First-principles data

We ran r²SCAN on LaPt2Zn2 in I4/mmm and found that its unit cell dimension a is 4.049 Å, its unit-cell edge length c is 11.85 Å, its crystal density is 11.28 g/cm³, its mean nearest-neighbor separation is 2.699 Å and its min. internuclear distance is 2.581 Å.

When a neutral gallium monovacancy (VGa) in Pt2CuGa in I4/mmm (pure-element reservoirs, 32-atom supercell) is calculated with r²SCAN, the energy of formation is 2.49 eV.

We ran MACE-MPA-0 (machine-learned potential) on BaSrRu2O6 in Imm2 and found that its highest phonon frequency at q = 0 for the cell used in the calculation is 568.2 cm⁻¹.

We ran PBEsol on the Al2Se3(110) surface in Imm2 (10.9 Å thin film) and found that its surface energy per unit area is 0.46 J/m^2.

We ran r²SCAN on Li2TiTeO6 in R3 and found that its formation energy is -2.24 eV atom⁻¹.

When a neutral titanium monovacancy (VTi) (site 3 of 3) in ZrTi3C2S2 in P3m1 (pure-element reservoirs, 32-atom supercell) is calculated with PBEsol, the energy of formation is 5.26 eV.

When the MgLa2Y(100) surface in I-4m2 (12.3 Å thin film) is calculated with vdW-DF-cx (remark: doubtful: it includes the strain energy of another functional's geometry), the surface energy per unit area is 1.08 J/m^2.

When Ta3NbNi4Pt4 in Pmm2 is calculated with optB88-vdW (remark: doubtful: it includes the strain energy of another functional's geometry), the formation energy referenced to the Pmmn phases of NbNiPt and TaNiPt is 2.389 meV atom⁻¹.

When SrPtAl2Si in I4mm is calculated with PET-OMAD-S (machine-learned potential), the cell volume per atom is 19.3 A^3/atom.

When the AuCu2Zn(110) surface in Pmmm (17.4 Å thin film) is calculated with LDA, the electron work function is 5.22 eV.

When calcium substituting for barium (CaBa) in LiBa2RuO6 in Fm-3m (1 out of 8) is calculated with r²SCAN, the energy of substitution is 0.81 eV.

When Fe substituting for Ni in Pt5NiP in P4/mmm (1 in 4) is calculated with PBEsol (remark: doubtful), the mean density of states in a window of roughly ±0.4 eV centred on EF is 0.928 states/eV per atom, the spin polarisation near the Fermi level is -11.78 % and the largest local spin magnetic moment μ_spin is 3.377 Bohr magnetons.

When a neutral Co vacancy (next to 11 Co and 1 Rh) in RhCo8 in I4/mmm (27-atom cell) is calculated with PBEsol, the mean outward relaxation of the nearest neighbours around the defect is -0.004 Å and the maximum host-atom displacement is 0.108 Å.

When the Al2AsSb(010) surface in Pmc21 (21.7 Å thin film) is calculated with HISS, the calculated VBM–CBM gap is 1.57 eV.

When gallium substituting for silicon (GaSi) (site 2 of 3) in Mg9Si5 in P63/m (1 out of 10) is calculated with optPBE-vdW, the energy of substitution is 0.14 eV.

When the Sn(110) surface in Pa-3 (6.4 Å thin film) is calculated with r²SCAN (remark: doubtful: the cells may differ in a second way, such as a distortion that only some of them made, so their differences needn't come from the stated change), the surface energy per unit area is 0.30 J/m^2. Experimentally, Sn (I41/amd) has a mean surface energy of 0.685 J/m² (at the melting point).